Formula, Case, Theory, Remark, ¹¹⁵In nuclear quadrupole coupling constant (C_Q) [MHz]
amorphous indium zinc oxide with an atomic In:Zn ratio of 1:1, "In atom (bonded to 5 O; 3.71 Å from the defect) at an O vacancy holding one H (charge +1; as H on metal; the missing O was bonded to 4 In; nearest metals In at 2.1 Å, In at 2.1 Å, In at 2.4 Å, In at 2.5 Å and In at 3.6 Å)", HSE06 on r2SCAN geometries, "such values missed their lab check, which had only other elements; a learned potential made the glass", 377
a-InGaZnO₄ at a low density of 4.75 g/cm³, "In atom (bonded to 5 O at 2.05 to 2.26 Å), defect-free, quenched sample 1", LAK on r2SCAN geometries, "such values missed their lab check, which had only other elements; a learned potential made the glass", 381
"amorphous multicomponent oxide with In, Ga and Zn cations in a mole ratio of 2:1:1", "In atom (bonded to 6 O; to 5 O without the defect; 3.77 Å from the defect) at interstitial H (charge -1; as H on metal; nearest metals In at 1.8 Å, In at 1.9 Å, Ga at 2.8 Å, In at 3.4 Å and Ga at 3.5 Å)", LAK on r2SCAN geometries, "such values missed their lab check, which had only other elements; a learned potential made the glass; usually not the lowest form at this charge", 249